Q: What does HSE06-D3//r2SCAN+rVV10 give for ClF₃ on the (101) face of low-cristobalite SiO₂ bearing 4.9 single silanol groups per nm² (coverage 0.61 per nm², intact) (remark: the same calculation in r2SCAN+rVV10 missed its lab check; at best metastable, as a reacted form is lower in r2SCAN+rVV10)?
A: The E_ads (negative for stable adsorption) is -0.56 eV.

Q: What does RPBE//rev-vdW-DF2 give for AlH3(N(CH3)3) adsorbed on Al-terminated γ-TiAl(110) (remark: the same calculation in rev-vdW-DF2 missed its lab check)?
A: The adsorption energy (negative values indicate binding) is -1.03 eV and the reaction energy to form it from solid aluminum and gaseous CH₄, NH₃ and H₂ is 2.34 eV.

Task: estimate the ωB97M-V//r2SCAN+rVV10 result for XeF₂* on m-HfO₂(001) fluorinated with 7.6 bridging F per nm² (coverage 0.95 per nm², intact) (remark: not checked against measurements; one of several forms of this termination; the surface is metastable, as it has a lower form; at best metastable, as a reacted form is lower in r2SCAN+rVV10).
Answer: E_ads (negative for stable adsorption) -1.14 eV

Q: What does HSE06-D3//r2SCAN+rVV10 give for Ta(NtBu)(NEt2)3 adsorbed on Si0.5Ge0.5(100)-(2×1), with one H on each dimer atom (coverage 0.41 per nm², intact) (remark: not checked against measurements; one random arrangement of the alloy)?
A: The E_ads (negative for stable adsorption) is -1.02 eV.